r2SCAN + SOC run on K2PdP2 (Cmcm), hole carriers (remark: The undoped crystal's own electrons and holes change the coefficient by 10 μV/K or more up to 10¹⁸ per cm³ at 900 K, and the second set's often at heavier doping and lower temperature too. Those values hang on the gap, and on giving electrons and holes the same relaxation time. r2SCAN usually makes a gap too narrow. HSE06 gives these bands a gap of 1.77 eV) finished: Seebeck coefficient at 300 K (doping 1e+18 per cm³) = 655 μV/K, Seebeck coefficient at 300 K (doping 1e+19 per cm³) = 456 μV/K, Seebeck coefficient at 300 K (doping 1e+20 per cm³) = 257 μV/K, Seebeck coefficient at 300 K (doping 1e+21 per cm³) = 48 μV/K